{"formula": "GaRhU", "sg": "P-62m", "xc": "N12", "density of electronic states g(E) within roughly 0.2 eV on either side of the Fermi level [states/eV per atom]": 1.630, "degree of spin polarisation around EF [%]": 52.83, "largest local magnetic moment (spin contribution) [μ_B]": 1.873}
{"formula": "AlGa2B2As5", "sg": "Cm", "case": "biaxially strained by +1% in the (010) plane", "xc": "AK13", "hole effective mass mh* harmonically averaged over directions [mₑ]": 0.244}